DFT results

Crystal  Space group  Case  Functional  Density of states within about 0.2 eV of the Fermi energy [states/eV per atom]
Ni3In4(110) surface  C2/m  11.6 Å film  HISS  0.370